Zr2BN [Cmcm], (100) slab, t_film = 8.3 Å by r2SCAN+rVV10 → near-Fermi-level density of states (DOS, window half-width ≈ 0.2 eV) 0.451 states/eV per atom
SnTaO3 [C2], (100) slab, t_film = 5.2 Å by HSE12 → calculated minimum vertical band gap 2.135 eV